DFT results

At the EAM (force field) level, CuMg2 [#225] shows a min. optical phonon freq. at Γ (imag. as negative) of 210.1 cm⁻¹. According to r2SCAN+D3(BJ), C12H12S4 [P21/c] (at 2 GPa) has a min. optical phonon freq. at Γ (imag. as negative) of 27.09 cm⁻¹. According to optB88-vdW, ZnCdTe2 [#160] (-1% equibiaxial strain in (0001)) has a min. optical phonon freq. at Γ (imag. as negative) of 25.68 cm⁻¹. According to PET-OMat-S (machine-learned potential), Co8W3Ti [#156] has a min. optical phonon freq. at Γ (imag. as negative) of -35.41 cm⁻¹.